DFT results

| crystal | space group | case | functional | remark | result |
|---|---|---|---|---|---|
| non-crystalline In–Ga–Zn oxide with [In]:[Ga]:[Zn] = 1:2:1 | - | Ga atom (bonded to 4 O; 3.87 Å from the defect) at an O vacancy holding one H (charge +1; as H on metal; the missing O was bonded to 1 In, 1 Ga and 1 Zn; nearest metals Ga at 1.8 Å, Zn at 2.3 Å, In at 2.6 Å, Ga at 3.2 Å and Zn at 3.3 Å) | DFT-r2SCAN | such values missed their lab check; a learned potential made the glass | gallium-71 quadrupolar coupling C_Q 22.0 MHz; asymmetry parameter of the nuclear quadrupole interaction 0.19 |
| diamond-cubic germanium | - | (H_{i} + Si_{Ge}) complex, at the measured lattice, charge 0, spin 1/2, about C3v symmetry, nucleus: H with 1 Si at 1.59 Å and 1 Ge at 1.74 Å, part of the defect, 1.74 Å from the atom with the most spin | DFT-HSE06 | this charge is never the stable one; probably depends on the cell's size | ¹H HFC A_xx (principal value of smallest magnitude) -23.2 MHz; intermediate-magnitude principal value of the ¹H hyperfine tensor -66.5 MHz; strongest principal component of the ¹H hyperfine interaction -66.5 MHz |
| reaction HI* → H* + I* on Ir(111) precovered with 1.9 (MeCp) per nm² | - | A = 1.61 nm² | rev-vdW-DF2 | this method missed its lab check on clean surfaces' barriers; any barrier to entering the layer is left out; the saddle is mainly another motion than the bond's breaking | E_a,app (from the gas-phase reactant) -0.27 eV |
| a single Mo adatom at an A step (with a square microfacet) of Pt(111) | - | - | r²SCAN+rVV10 | this method missed its lab check on barriers; the adatom is metastable, as it's lower once it enters or rearranges the surface; it may sink or react before it hops; functionals disagree on its spin; the slab's magnetism may be an artefact | upper-terrace diffusion barrier (hopping) 0.259 eV; E_d for hopping along the lower side of the step edge 0.981 eV; downhill hopping barrier across the step, from the upper edge 0.785 eV; ES barrier for descent by hopping, E_saddle(step) − E_saddle(terrace) 0.360 eV; energy barrier for an adatom at the upper step edge to descend by exchange with a step-edge atom 0.029 eV; E_ES (exchange), descent saddle relative to terrace saddle -0.395 eV |
| reaction Ru(PhEt)(chd)* → Ru(cyclo[CH2CHCHCHCHCH])(PhEt)* + H* on Ru(10-15) precovered with 1.2 PhEt per nm² | - | 1.69 nm² cell, PhEt: ethylbenzene, chd: 1,3-cyclohexadiene | harmonic transition-state theory on optB88-vdW//rev-vdW-DF2 | the same calculation in rev-vdW-DF2 missed its lab check on clean surfaces' barriers; may be too fast, as any rise to the separated fragments isn't counted | base-10 logarithm of the reaction probability per incident gas molecule at 300 °C, if not blocked by the layer 0.0 |
| bare Mo(110) surface | - | band of the antisymmetric C-H stretch of CH3 bonded to three Mo (the higher in wavenumber of 2 such; one mode per cell) at the reacting site after the step AlMe3 → AlMe2* + Me*, simulation cell of 1.1 nm² | DFT-PBEsol | such values missed their lab check in r2SCAN+rVV10; the product may have lower forms | harmonic frequency 2734 cm^-1 |
| bare AlN (10-10) substrate | - | surface Al atom (bonded to 3 N, and to O of the adsorbate; level with the adsorbate-free surface's top heavy atom) beside reacted AlMe2(OiPr) (split into C4H10AlO (on Al and N) and CH3 (on Al)), adsorbed at a surface density of 0.59 × 10¹⁴ per cm² | PBEsol ΔSCF on r²SCAN+rVV10 geometries | its lab check passed, but had no case like this; its calibration, in a metal, may not carry over; other products may be lower | BE(Al 2p3/2) relative to E_vac of the surface prior to adsorption (single-line experimental calibration) 77.90 eV |
| CH3CH(CH2)NC(CH3)NCH(CH3)CH3–NiSi(010) adsorption system (nickel/silicon surface termination, Miller indices in the b < a < c setting) | - | - | rev-vdW-DF2 | - | total net Bader charge summed over the adsorbate atoms -1.53 e; adsorption-induced work function change at a coverage of one adsorbate per 1.73 nm² -1.04 eV; highest-frequency harmonic mode of the adsorbate 3128 cm^-1 |
| monoclinic ZrO2 | P21/c | Ni on Zr's site, charge +1, spin 1/2, about C1 symmetry, nucleus: O with 3 Zr at 2.05 to 2.19 Å, 2.83 Å from the atom with the most spin | DFT-HSE06 | a lower, rearranged state exists | local p-channel spin population (PAW-sphere projection) 0.024 electrons |
| amorphous indium-zinc oxide (1:1 In:Zn) | - | O atom (bonded to 2 In and 2 Zn; 3.78 Å from the defect) at interstitial H (charge -1; as a hydroxyl; nearest metals In at 2.5 Å, In at 2.7 Å, In at 2.8 Å, In at 2.8 Å and In at 3.1 Å) | HSE06 on r²SCAN geometries | such values missed their lab check; a learned potential made the glass; it may ionize in a larger cell; metals trap two of the electrons, and in HSE06 such forms are almost never as stable as charge +1 | NQCC C_Q for ¹⁷O 2.01 MHz |
| amorphous In-Ga oxide (In:Ga = 1:2) | - | Ga atom (with a share of the trapped electrons; neighbours O at 1.84, 1.92 and 1.93 Å; nearest metal In at 2.60 Å; 3.58 Å from the defect) at interstitial H (charge -1; as a hydroxyl; nearest metals Ga at 2.4 Å, Ga at 2.5 Å, Ga at 2.6 Å, Ga at 2.6 Å and In at 2.8 Å) | LAK on r²SCAN geometries | such values missed their lab check; a learned potential made the glass; metals trap two of the electrons, and in HSE06 such forms are almost never as stable as charge +1; includes a lasting rearrangement of the glass | gallium-71 quadrupolar coupling C_Q -22.9 MHz; asymmetry parameter of the nuclear quadrupole interaction 0.32 |
| wurtzite gallium nitride | - | Ru_{Ga} center, charge +2, spin 1/2, about Cs symmetry, nucleus: Ga with 4 N at 1.92 to 2.02 Å, 3.24 Å from the atom with the most spin, mean of 2 alike | DD-PBE0 on HSE06 geometries | - | ⁶⁹Ga quadrupole coupling constant 27.6 MHz; atomic spin population (Voronoi partitioning) 0.003 electrons |
| amorphous indium-gallium oxide (3:1 In:Ga) | - | O atom (neighbours In at 2.06 Å (which has 6 O), In at 2.06 Å (5 O), In at 2.17 Å (6 O)), sample 8, generated by quenching, no defect introduced | DFT-r2SCAN | not checked against measurements; a learned potential made the glass | O 1s BE shift (initial state only) vs. mean O BE of the defect-free film -0.54 eV |
| hydroxylated monoclinic HfO2(001), with 7.6 bridging OH per nm² | - | ordered monolayer of the aminosilane C22H49NSi (O-H* + R-SiMe2(NMe2) → O-SiMe2R* + HNMe2, R = octadecyl), 2.53 molecules per nm², 2 per cell | rev-vdW-DF2 | this kind of calculation missed its lab check; such changes were mostly too negative | vacuum level shift ΔE_vac on coating, excluding band bending -0.34 eV |
| α-cristobalite SiO2(101) with 4.9 NH2 per nm² | - | reaction N-H* + SiH(NMe2)3 → N-SiH(NMe2)2* + HNMe2 (first ligand exchange), 1.63 nm² cell | HSE06-D3(BJ)//r²SCAN+rVV10 with a ωB97M-V cluster correction | r2SCAN+rVV10 missed its lab check on barriers; the surface is metastable, as it has a lower form | reaction barrier with respect to the adsorbed initial state 1.63 eV; E(TS) − E(separated reactants) 0.73 eV; reverse activation energy relative to the adsorbed products 1.66 eV; overall E_a (max. rise from any state to a later state, incl. desorption) 1.63 eV |
| wurtzite ZnO | P63mc | Al on Zn's site next to Cu on Zn's site, in its lowest form at each charge | DD-r²SCAN | its two charges lie on unlike sites or axes; not checked against measurements | (+/0) charge transition level above the VBM 2.96 eV; pressure derivative of the (+1/0) level position above the valence-band maximum 1 meV/GPa; pressure coefficient of the (+1/0) transition level relative to the conduction band, as depth below the CBM 14 meV/GPa |